Computed values

SiO2(101) (α-cristobalite, 4.9 single silanols/nm²), reaction Sn-O-H* + GaMe3 → Sn-O-GaMe2* + CH4 (next cycle's ligand exchange; following O-H* + SnCl4 → O-SnCl3* + HCl and then O-SnCl3* + H2O → O-SnCl2(OH)* + HCl and then O-SnCl2(OH)* + H2O → O-SnCl(OH)2* + HCl and then O-SnCl(OH)2* + H2O → O-Sn(OH)3* + HCl; the grafted Sn is bonded to one O and one OH of the surface), 1.63 nm² supercell
functional: r2SCAN+rVV10
remark: the starting surface has a lower form
final length of the Ga-O bond formed in the reaction: 1.95 angstrom

oxygen vacancy with added hydrogen near the interface between SiO2 and (001) silicon, 1.1 Å into the a-SiO2 from interface 1
functional: TASK
remark: one site in one model; one charge is only metastable; the passivant doesn't stay bonded at the defect; the same calculation in HSE06 missed its lab check
Et − Ev (+3/+1), Si: -2.01 eV

Al3Zr (I4/mmm), interstitial N next to a vacancy of Al, vacancy on the 4c Al site, D023 structure
functional: RPBE + defect scattering theory
remark: not checked against measurements
Tr(Δρ0)/(3c) (c → 0): 27.2 μΩ cm per at.%

thermal ALD of NiSi on Ni/Si-terminated NiSi(010) (axes b < a < c) from Ni(dmap)2, then Si2Cl6, then H2, doses: 10 Pa for 2 s then 100 Pa for 10 s then 100 Pa for 10 s, with 5 s purges, dmap: 1-dimethylamino-2-propoxide
functional: a mean-field microkinetic model on rev-vdW-DF2 (worse than guessing on published processes)
remark: this model missed its lab check; growth from the precursor alone may be false; the precursor already loosens a ligand as it lands; the model has no sink for the precursor's carbon, so any that stays limits growth; saturation is unsure, as dense layers rebuild the surface; no growth of NiSi; that may be false, as this functional puts deposition too far uphill; not yet steady
net GPC (Ni, 100 °C): 0.0093 atoms/nm²
net GPC (Si, 100 °C): 0.00 atoms/nm²

TiSi (Pnma), I at an interstitial site (I_i), I kicks out one Si and occupies its site, I2 partial pressure of 1 bar, neglecting compound formation
functional: r2SCAN+rVV10 on rescaled r2SCAN geometries
remark: not checked against measurements; the lowest interstitial has a host atom off its site, which may take a high barrier to reach; in the undisturbed crystal it would dissolve less, bind to vacancies much more strongly and perhaps move faster; the small cell strains the interstitial, raising its energy
log10 of the iodine solubility (atoms per host atom) at 100 °C: -114.3
log10 of the iodine solubility (atoms per host atom) at 400 °C: -65.5
log10 of the iodine solubility (atoms per host atom) at 800 °C: -42.8

amorphous gallium zinc oxide with an atomic Ga:Zn ratio of 1:1, Ga atom (bonded to 4 O; 3.19 Å from the defect) at an O vacancy holding one H (charge +1; as H on metal; the missing O was bonded to 2 Ga and 1 Zn; nearest metals Ga at 1.8 Å, Zn at 2.1 Å, Ga at 2.8 Å, Zn at 2.9 Å and Ga at 3.2 Å)
functional: HSE06 on r2SCAN geometries
remark: such values missed their lab check; a learned potential made the glass
C_Q (e²qQ/h) of ⁷¹Ga: 14.9 MHz

bare (001)-oriented monoclinic HfO2 surface, ordered monolayer of the phosphonic acid C11H26NO3P (R-PO(OH)2 → RPO3H* + H*, R = 11-aminoundecyl, H* on a surface anion), areal density 2.53 nm⁻², 2-molecule supercell
functional: r2SCAN+rVV10 on rev-vdW-DF2 geometries
remark: not checked against measurements; the surface may rebuild to a lower form; protons moved, so the layer isn't quite the equation's product; includes a rearrangement of the surface
reaction energy per molecule relative to the uncoated surface and gas-phase molecules (negative = favorable): -5.13 eV

beta-Ga2O3, complex formed by Fe replacing Ga and Li at an interstitial site (Fe_Ga–Li_i), most favourable atomic arrangement for each defect charge
functional: HSE06 hybrid DFT
remark: the pair may not be bound; the supercell may bias an open shell's anisotropy; not checked against measurements
lowest principal elastic dipole moment at charge +2 and EF = Ev (positive sign: defect expands the lattice): 0.0 eV
middle of the three eigenvalues of the elastic dipole P, charge state q = +2, Fermi level pinned at the VBM, P > 0 for expansion: 6.3 eV
highest principal component of the elastic dipole tensor, P_max (charge state +2, Fermi level at the valence band maximum, positive for expansion of the host): 9.7 eV

Sr/Zr co-doped BaTiO3 perovskite (1 Sr replacing Ba and 1 Zr replacing Ti per 8 f.u.), single quasirandom supercell, fully relaxed at zero pressure, R3m phase, pseudocubic lattice parameters a ≤ b ≤ c
functional: GGA-PBEsol
remark: the same calculation in r2SCAN+rVV10 missed its lab check; the cell is polar, so this may be a frozen ferroelectric's response
a-axis soft-mode frequency: 148 1/cm
soft-mode frequency (E ∥ b): 148 1/cm
soft-mode frequency (E ∥ c): 148 1/cm
soft-mode fraction of the ionic dielectric constant along a: 0.13
b-axis soft-mode contribution normalized to the b-axis ionic dielectric constant: 0.13
relative weight of the soft mode in the phonon part of the permittivity (E ∥ c): 0.13

H-covered C(110) diamond, neutral S atom on C's site, 1.07 nm² surface cell
functional: rev-vdW-DF2//r2SCAN+rVV10
remark: r2SCAN+rVV10 missed its lab check; a carrier lies partly on the slab's underside; its electronic state is in doubt; the dopant has lost some of that site's bonds; the reference's carrier lies at the surface, so it depends on that one's depth
energy change on moving the solute from the fifth to the second atomic layer (negative if favourable): -2.07 eV

Zn_In with added H near the a-HfO2/a-In2O3 interface, 3.1 Å into the a-In2O3 from interface 1
functional: HISS
remark: one site in one model; shallow levels aren't counted; its depth differs with its charge
equilibrium charge state for EF = E_VBM of a-In2O3: 2 e
thermodynamically stable charge state for EF at the a-In2O3 CBM: 0.00 e

a single Mo adatom on Al(111) with Ga in a quarter of its top layer
functional: transition-state theory on r2SCAN+rVV10
remark: not checked against measurements; the adatom is metastable, as it's lower once it enters or rearranges the surface; functionals disagree on its spin; the added element's arrangement is assumed; only a scale, as the barrier is under 3 kT
single-path hopping rate in the most favorable direction at 400 °C: 3.7e+11 s⁻¹